Simulation summary

Compound & Case & Functional & Remark & Result \\
\hline
AlN(0001) with 3/4 ML NH$_2$ and 1/4 ML NH$_3$ on the top-layer Al atoms & reaction N-H* + Ru(EtCp)(dmpd) → N-Ru(EtCp)* + Hdmpd (Ru(EtCp)(dmpd) = (2,4-dimethylpentadienyl)(ethylcyclopentadienyl)ruthenium), 1.00 nm² cell & HSE06-D3(BJ)//r2SCAN+rVV10 & not checked against measurements; the gaseous product is hardly bound there; the polar slab has an unscreened field & reaction energy with the products still adsorbed, referenced to the separated reactants 1.75 eV \\
amorphous Ta$_2$O$_5$ surface with 4.7 OH groups per nm² on which MoCl$_5$ has dissociated into adsorbed MoCl$_4$ and Cl (one O atom moves from the surface to Mo as the product relaxes) & reaction MoOCl4* + H2 → MoHCl4(OH)*, 1.27 nm² cell & rev-vdW-DF2//r2SCAN+rVV10 & not checked against measurements; one patch of a glass that a learned potential made; the precursor's own reaction is doubtful; the reference surface relaxed to a lower form; the slab has a lower form & reaction energy with the products still adsorbed, referenced to the separated reactants 0.89 eV \\
COOH* decomposition to CO* + OH* on an Si-terminated PtSi(011) slab with axes labelled so that b < a < c & - & r2SCAN+rVV10//rev-vdW-DF2 & not checked against measurements & Δ$_r$E for separately adsorbed species -0.95 eV \\
otherwise clean Ge$_{0.875}$Sn$_{0.125}$(001)-2×1 with its in-plane lattice constant fixed to that of Ge (strain −1.9%) & reaction H* + H* → H2(g) (recombinative desorption) at the two atoms of one dimer (Ge-H and Ge-H), 2.56 nm² cell & RPBE//r2SCAN+rVV10 & not checked against measurements; one random arrangement of the alloy; other bonds change too; the surface rearranged as it relaxed & reaction energy ΔE$_r$ to the isolated products 0.64 eV; ΔE(ads. products), pre-desorption reaction energy 0.67 eV; desorption energy of the volatile product -0.03 eV \\
C$_2$H$_5$* + O* → CH$_3$CH* + OH* on Ni(111) & - & optB88-vdW//rev-vdW-DF2 & not checked against measurements & Δ$_r$E for separately adsorbed species -0.03 eV \\
dissociation of adsorbed BHI into adsorbed BI and H on Mo(321) & - & rev-vdW-DF2 & not checked against measurements & Δ$_r$E for separately adsorbed species -0.07 eV \\
dissociation of Ir(cyclo[C(CH$_2$)CHCHCHCH])(CHD)* into Ir(CHD)* and cyclo[C(CH$_2$)CHCHCHCH]* on the Ir(111) surface & chd: 1,3-cyclohexadiene & optB88-vdW//rev-vdW-DF2 & this method puts whole depositions too far uphill & Δ$_r$E for separately adsorbed species -0.62 eV \\
bare ruthenium(0001) & reaction [C2H3O2]* + AlMe3 → Me* + [C2H3O2]AlMe2* (AlMe3 = trimethylaluminium) at a full inhibitor layer of acetic acid (bound by AcOH → C2H3O2* + ½ H2; 7.6 per nm²), 1.57 nm² cell & optB88-vdW//r2SCAN+rVV10 & not checked against measurements; a chelated product may be lower & reaction energy with the products still adsorbed, referenced to the separated reactants -0.80 eV \\
SiH$_2$F$_2$* → SiHF$_2$* + H* on Co/Si-terminated CoSi(100) & - & rev-vdW-DF2 & not checked against measurements & Δ$_r$E for separately adsorbed species -0.20 eV \\
amorphous Si3N4 with 4.3 NH2 and 4.3 NH per nm² & reaction PhSH → SPh* + H* (by S-H scission, opening one of the surface's Si-N bonds; PhSH = benzenethiol), 1.16 nm² cell & rev-vdW-DF2//r2SCAN+rVV10 & not checked against measurements; its edge-sharing tetrahedra may be unusually reactive; one patch of a glass that a learned potential made; the slab has a lower form & ΔE, separated reactants → adsorbed products, annealed surface -0.66 eV \\
SiH$_2$Br(a) → SiH$_2$(a) + Br(a) on the Si-terminated (110) face of Mo$_3$Si & - & RPBE//rev-vdW-DF2 & not checked against measurements & Δ$_r$E for separately adsorbed species -0.05 eV \\
reaction MoOCl4* + SiH3* → MoOCl3* + SiH3Cl* on Si-terminated hexagonal MoSi2(10-11) & - & r2SCAN+rVV10//rev-vdW-DF2 & this method puts whole depositions too far uphill & Δ$_r$E for separately adsorbed species 0.58 eV \\
methyl-terminated amorphous SiO$_2$ with residual OH (2.8 Si-CH$_3$ and 1.4 OH per nm²), a model of SiOCH & reaction O-H* + Mo(MeCp)(CO)2(NO) → O-Mo(CO)2(NO)* + MeCpH (Mo(MeCp)(CO)2(NO) = dicarbonyl(methylcyclopentadienyl)(nitrosyl)molybdenum), 1.45 nm² cell & r2SCAN+rVV10 & not checked against measurements; one patch of a glass that a learned potential made; the slab may have a lower form & reaction energy with the products still adsorbed, referenced to the separated reactants -0.06 eV; reaction energy from the separated reactants to the separated products 1.12 eV; reaction energy from the separated reactants to the separated products, with the surface annealed 0.97 eV; ΔE$_{des}$ (gaseous product) 1.18 eV \\
reaction Ni(tmeda)* → Ni* + tmeda* on Si-terminated NiSi2(111) & tmeda: tetramethylethylenediamine & r2SCAN+rVV10//rev-vdW-DF2 & this method puts whole depositions too far uphill & Δ$_r$E for separately adsorbed species 0.09 eV \\
reaction Ru(tmm)(CO)2* → Ru(CO)2* + tmm* on Ru/Si-terminated CsCl-type RuSi(110) & tmm: trimethylenemethane & RPBE//rev-vdW-DF2 & this method puts whole depositions too far uphill & Δ$_r$E for separately adsorbed species 0.11 eV \\
amorphous TiO2 with 4.1 OH per nm² & reaction O-H* + Hf(NMe2)4 → O-Hf(NMe2)3* + HNMe2 (Hf(NMe2)4 = tetrakis(dimethylamido)hafnium) at a full inhibitor layer of acetic acid (bound by AcOH + OH* → C2H3O2* + H2O; 4.1 per nm²), less one molecule per cell,, 1.46 nm² cell & r2SCAN+rVV10 & not checked against measurements; one patch of a glass that a learned potential made & reaction energy with the products still adsorbed, referenced to the separated reactants -2.44 eV; reaction energy from the separated reactants to the separated products -1.73 eV \\